Simulation summary

r2SCAN+SOC gives Sn₈GaTlZn₆Ba₄ in No. 121 a mean atomic volume of 26.5 Å³/atom.

r2SCAN+D3(BJ) gives the (010) surface of Bi₅Y₆Te in No. 12 (slab thickness = 19.8 Å) an electron work function of 3.67 eV.

r²SCAN predicts that the (110) surface of SnIn₂S in No. 122 (slab thickness = 8.8 Å) has a mean nearest-neighbour distance of 2.652 Å, a distance between the top and bottom atomic planes of the slab of 7.718 Å and a closest atom–atom distance of 2.562 Å.

PBEsol+DMFT gives the (100) surface of CuTlF₃ in No. 140 (slab thickness = 8.9 Å) a max. long-lived d moment (PM state) of 0.956 μB and a maximum instantaneous local moment of a d shell of 0.982 μB.

HISS gives the (001) surface of TiNb5Mo6 in Immm (6.8 Å film) a calculated E_gap of 0.00 eV.

optB88-vdW gives the (110) surface of Ru₃Sc₄Si in No. 123 (slab thickness = 11.4 Å) a density of states N(E) averaged over approximately EF ± 0.2 eV of 0.617 states/eV per atom.

r²SCAN gives SnCrO₂ in No. 166 a unit-cell parameter a of 3.058 Å and a c lattice constant of 19.64 Å.

WC predicts that the (11-20) surface of Zn₂MgN₂ in No. 164 (slab thickness = 5.0 Å) has a surface energy per unit area of 2.15 J/m².

HSEsol predicts that RuFeLaGe₂ in No. 119 has a density of states N(E) averaged over approximately EF ± 0.4 eV of 0.399 states/eV per atom.

rMS-RPBEl gives a slab cut parallel to the (110) plane of In₂Te (~12 Å thick, outermost In replaced by Au) an electron work function of 4.14 eV.

DFT-LDA predicts that the (010) surface of RbAgHgSe2 in C2/m (8.8 Å film) has an IP of 4.22 eV.

SOGGA predicts that the (100) surface of PtNb₄ in No. 12 (slab thickness = 19.9 Å) has an electron work function of 3.62 eV.

HSE predicts that a neutral Cl vacancy (V_Cl) (site 2 of 3) in tungsten tetrachloride (WCl₄) in No. 12 (40 atoms per supercell) has a calculated max. energy gap near EF of 0.471 eV, a calculated E_LUMO − E_HOMO of 0.341 eV, a net μ_spin per cell of 1 μB and a maximum local spin moment of 0.681 μB.

HSE gives a neutral Y antisite on the Ca site (Y_Ca) in InAgYCa in No. 216 (32-atom cell, μi = μi(pure element)) (remark: doubtful: it includes the strain energy of another functional's geometry) a formation enthalpy of -0.39 eV.

In experiments on Au (Fm-3m), the Poisson's ratio is 0.42 (hard drawn), the longitudinal speed of sound is 3.24 km/s (approximate), the transverse speed of sound is 1.19 km/s (fcc) and the Debye temperature is 165 K (fcc). GGA-PBEsol predicts that gold (Au) in No. 225 has a polycrystalline Poisson's ratio ν (Hill average) of 0.435, a polycrystalline longitudinal sound velocity of 3.272 km s⁻¹, a polycrystalline transverse sound velocity of 1.109 km s⁻¹ and a Debye temperature from elastic constants of 146.0 K.

HSEsol gives a slab cut parallel to the (10-10) plane of Zn₂Cd₃MgS₆ (t_film ≈ 12 Å, surface ∥ parent {11-20}_hex, O replacing the outermost S) an IP of 6.62 eV.

DFT-LDA predicts that the (110) surface of NiY₂F₈ in No. 12 (slab thickness = 5.5 Å) has an electron affinity χ of 4.89 eV.

r²SCAN gives a neutral O vacancy (site 1 of 4) in Mg7CuO8 in P4/mmm (64-atom cell) a density of states N(E) averaged over approximately EF ± 0.4 eV of 0.108 states/eV per atom.

HSE12s gives a neutral Ta self-interstitial (Taᵢ) in Mo₃TaS₇Te in No. 156 (36 atoms per supercell) a density of states N(E) averaged over approximately EF ± 0.4 eV of 0.176 states/eV per atom.

HSE gives the (110) surface of SnRuMn₂ in No. 216 (slab thickness = 8.6 Å) a density of states N(E) averaged over approximately EF ± 0.2 eV of 0.344 states/eV per atom, a spin polarization near EF of 5.13 % and a maximum local spin moment of 4.160 μB.

r2SCAN+rVV10 gives a neutral H interstitial in W2VReS8 in Imm2 (24-atom cell, from the pure elements) a formation enthalpy of 1.33 eV.

MS-B86bl gives a slab cut parallel to the (100) plane of AgBaSb (thickness t ≈ 7 Å (ordered-cell indices), Au substitution at the outermost Ag sites) a density of states N(E) averaged over approximately EF ± 0.2 eV of 0.500 states/eV per atom.

PET-MAD-S 1.6 (machine-learned potential) predicts that a substitutional W impurity at the Zr site (W_Zr) (site 2 of 2) in Zr₃Hf₄N₈ in No. 12 (substituted fraction x = 1/6) has an energy of substitution of 3.72 eV.

r²SCAN gives GaRu₂Hf₃ in No. 123 a density of states N(E) averaged over approximately EF ± 0.4 eV of 0.583 states/eV per atom, a Hill shear modulus of 60.16 GPa, a Hill-averaged Young's modulus of 161.4 GPa, a C11 of 267.3 GPa, a C12 of 119.1 GPa and a C13 of 142.2 GPa.

HSE gives a slab cut parallel to the (010) plane of RuSrSi₂ (thickness t ≈ 8 Å (ordered-cell indices), Fe substitution at the outermost Ru sites) a calculated E_gap of 0.00 eV.

GGA-PBEsol gives a substitutional Ce impurity at the Sc site (Ce_Sc) in hexagonal delafossite CuScO₂ (substituted fraction x = 1/8) an energy of substitution of 1.76 eV.

r²SCAN predicts that a neutral Ge vacancy (V_Ge) in La₄Ge₃ in No. 220 (28 atoms per supercell) (remark: doubtful) has a density of states N(E) averaged over approximately EF ± 0.4 eV of 0.701 states/eV per atom.

mBEEF gives a neutral Zr vacancy (V_Zr) (next to 12 Zr) in Zr₃Mg in No. 123 (36 atoms per supercell) a density of states N(E) averaged over approximately EF ± 0.4 eV of 1.026 states/eV per atom.

AM05 gives a substitutional Co impurity at the Pt site (Co_Pt) in platinum ditelluride (PtTe₂) in No. 164 (substituted fraction x = 1/9) (remark: doubtful: it includes the strain energy of another functional's geometry) an energy of substitution of 0.46 eV.

r²SCAN gives Al4CS4 in Cmc21 a mean atomic volume of 19.7 Å³/atom.

DFT-LDA predicts that the (110) surface of La3NTeSe in P21/m (11.4 Å film) has an electron work function of 2.95 eV.

GGA-PBEsol gives a neutral O vacancy (V_O) (next to 2 Nb) in NbTaO₅ in No. 6 (28 atoms per supercell) an average outward displacement of the defect's nearest neighbors of 0.092 Å and a largest atomic shift in the host crystal of 0.244 Å.